Calculated properties

formula  system  method  remark  result
reaction Ru(cyclo[CCHCHCHCH])(Cp)* → Ru(Cp)* + cyclo[CCHCHCHCH]* on Al/Ru-terminated RuAl(110)  -  harmonic transition-state theory on optB88-vdW//rev-vdW-DF2  the same calculation in rev-vdW-DF2 missed its lab check on barriers; the barrier may be too low, as DFT didn't follow the whole path  log10 of the backward rate constant in s⁻¹ (300 °C, per site at unit coverages) 8.0
SiI3OCH(CH3)2(ads) → CH3CH(CH3)O(ads) + SiI3(ads) on C54-TiSi2(131), Si/Ti-terminated, Miller indices referred to axes a < b < c  -  harmonic transition-state theory on rev-vdW-DF2  this method missed its lab check on barriers; it probably has a faster way to split  log10 of the backward rate constant in s⁻¹ (300 °C, per site at unit coverages) 0.0; log10 of the reaction probability per collision from the gas (300 °C) 0.0
reaction Rh(EtCp)(chd)* + O* → Rh(cyclo[C(CHCH3)CHCHCHCH])(chd)* + OH* on Rh(111)  chd: 1,3-cyclohexadiene  harmonic transition-state theory on rev-vdW-DF2  this method missed its lab check on barriers; an adsorbate's ring lies on the surface, and has nearly left its metal  log10 of the backward rate constant in s⁻¹ (300 °C, per site at unit coverages) -10.4
surface reaction between WCl5* and AlH3Cl* giving WHCl5* and AlH2Cl* on tungsten (110)  -  harmonic transition-state theory on r2SCAN+rVV10//rev-vdW-DF2  the same calculation in rev-vdW-DF2 missed its lab check on barriers; a pose with a barely broken bond is lower; the path's real top is probably higher; only an estimate, as no saddle converged  log10 of the backward rate constant in s⁻¹ (300 °C, per site at unit coverages) 12.6
SiH2I2(ad) → SiHI2(ad) + H(ad) on Co/Si-terminated CoSi(100) precovered with CH2CHCH2 at 3.4 × 10¹⁴ cm⁻²  1.17 nm² cell  harmonic transition-state theory on optB88-vdW//rev-vdW-DF2  the same calculation in rev-vdW-DF2 missed its lab check on clean surfaces' barriers; the layer rearranges into a higher form than its reference, and a lower one may exist  log10 of the backward rate constant in s⁻¹ (300 °C, per site at unit coverages) 11.7; log10 of the reaction probability per collision from the gas (300 °C, if the layer doesn't block it) 0.0
MoOCl4* → MoOCl3* + Cl* on Mo(110) already carrying 10.7 × 10¹⁴ O adatoms/cm²  1.12 nm² cell  harmonic transition-state theory on RPBE//rev-vdW-DF2  the layer rearranges into a higher form than its reference, and a lower one may exist; an adsorbed state may be short-lived; it may split as it lands; a ligand has nearly left the adsorbed molecule; the layer has a lower arrangement that the search missed; the barrier may be far too high, as the path may not begin at the reactant's lowest pose; a lower path, on which other bonds change too, may exist  log10 of the backward rate constant in s⁻¹ (300 °C, per site at unit coverages) -3.6
Si2H6* → SiH3SiH2* + H* on NbSi2(10-12), Si-terminated, 7.8 CH3O nm⁻² precoverage  1.53 nm² cell  harmonic transition-state theory on r2SCAN+rVV10//rev-vdW-DF2  the same calculation in rev-vdW-DF2 missed its lab check on clean surfaces' barriers; the surface itself rearranges; an adsorbed state may be short-lived; the barrier may be far too high, as the top wasn't joined to the reactant; no saddle, as the path falls straight to the products  log10 of the backward rate constant in s⁻¹ (300 °C, per site at unit coverages) 8.4
the reaction CH2N* → HCN* + H* on Al-terminated θ-CuAl2(001) precovered with 8.2 N per nm²  1.46 nm² cell  harmonic transition-state theory on r2SCAN+rVV10//rev-vdW-DF2  the same calculation in rev-vdW-DF2 missed its lab check on clean surfaces' barriers; the surface itself rearranges; the layer rearranges into a higher form than its reference, and a lower one may exist; the layer rearranges into a lower form than its reference; the layer has a lower arrangement that the search missed; the search may have missed a lower arrangement of the layer; may include a further rebuilding of the surface  log10 of the backward rate constant in s⁻¹ (300 °C, per site at unit coverages) 10.0
reaction H2* + Cl* → HCl* + H* on Si-terminated PtSi(011) (axes b < a < c) precovered with 6.3 Cl per nm²  1.58 nm² cell  harmonic transition-state theory on RPBE//rev-vdW-DF2  the surface itself rearranges  log10 of the backward rate constant in s⁻¹ (300 °C, per site at unit coverages) -0.5
the reaction SiH2Cl2* → SiHCl2* + H* on Ni/Si-terminated NiSi(111) precovered with 0.6 iPr-dad per nm²  1.54 nm² cell, iPr-dad: 1,4-diisopropyl-1,4-diazabutadiene  harmonic transition-state theory on RPBE//rev-vdW-DF2  -  log10 of the backward rate constant in s⁻¹ (300 °C, per site at unit coverages) -1.7; log10 of the reaction probability per collision from the gas (300 °C, if the layer doesn't block it) -9.6
the reaction CH3OH* + F* → CH3O* + HF* on Ru(0001) precovered with 11.8 F per nm²  1.02 nm² cell  harmonic transition-state theory on r2SCAN+rVV10//rev-vdW-DF2  the same calculation in rev-vdW-DF2 missed its lab check on clean surfaces' barriers; an adsorbed state may be short-lived; only an estimate, as no saddle converged  log10 of the backward rate constant in s⁻¹ (300 °C, per site at unit coverages) 2.9
reaction Ni(Cp)* → Ni(cyclo[CCHCHCHCH])* + H* on Ni-terminated δ-Ni2Si(100) (axes b < a < c)  -  harmonic transition-state theory on r2SCAN+rVV10//rev-vdW-DF2  the same calculation in rev-vdW-DF2 missed its lab check on barriers; an adsorbate's ring lies on the surface, and has nearly left its metal  log10 of the backward rate constant in s⁻¹ (300 °C, per site at unit coverages) 11.2
the reaction Ti(CH3)Cl* → TiCl* + CH3* on Al-terminated Al3Ti(110) precovered with 5.7 Al(CH3) per nm²  1.4 nm² cell  harmonic transition-state theory on rev-vdW-DF2  this method missed its lab check on clean surfaces' barriers; the layer rearranges into a lower form than its reference; the layer has a lower arrangement that the search missed; the saddle has no imaginary mode on a rigid slab; the search may have missed a lower arrangement of the layer  log10 of the backward rate constant in s⁻¹ (300 °C, per site at unit coverages) 5.6
dissociation of adsorbed SiH3F into adsorbed SiH2F and H on the Co/Si-terminated CoSi2(110) surface  -  harmonic transition-state theory on optB88-vdW//rev-vdW-DF2  the same calculation in rev-vdW-DF2 missed its lab check on barriers; it probably has a faster way to split; a reactant or product has no intact minimum  log10 of the backward rate constant in s⁻¹ (300 °C, per site at unit coverages) 2.8
the reaction CH3OH* → CH2OH* + H* on Ir(111) precovered with 1.9 acac per nm²  1.61 nm² cell, acac: acetylacetonate  harmonic transition-state theory on RPBE//rev-vdW-DF2  -  log10 of the backward rate constant in s⁻¹ (300 °C, per site at unit coverages) 7.8
the reaction Si3H8* → SiH3SiH2SiH2* + H* on Si-terminated NiSi2(111) precovered with 15.6 Ni per nm²  1.15 nm² cell  harmonic transition-state theory on rev-vdW-DF2  this method missed its lab check on clean surfaces' barriers; an adsorbate has partly split; an adsorbed state may be short-lived  log10 of the backward rate constant in s⁻¹ (300 °C, per site at unit coverages) 7.3